DFT results

| compound | space group | functional | remark | energy of mixing ΔE_mix (reference states: PbB2O3F2 and PbB2S3F2, both in space group P31m) [meV/atom] |
|---|---|---|---|---|
| monoclinic PbB2SO2F2 | Cm | optB86b-vdW | doubtful: the cell and its end members may not have kept one structure | 42.14 |